crystal & space group & system & functional & electron work function [eV] \\
\hline
Zr2HfCN2(010) surface & Imm2, No. 44 & 4.6 Å slab & DFT-PBE & 2.48 \\